Simulation summary

[r2SCAN+rVV10] HfSnF6 [No. 12]: magnetic moment = 0.00 μB/atom
[PBEsol+DMFT at 600 K, paramagnetic] KV4O8 [No. 87], double counting: following, kelvin: 600: gap in the paramagnetic DMFT spectral function = 0.0 eV, m*/m_band (DMFT) = 3.1, DMFT-calculated electronic heat capacity coefficient per f.u. = 114.8 mJ/(mol K²), maximum persistent local moment μ_loc (one Cartesian component, paramagnetic DMFT) = 1.1 Bohr magnetons, largest single-axis instantaneous local moment from dynamical mean-field theory = 1.68 Bohr magnetons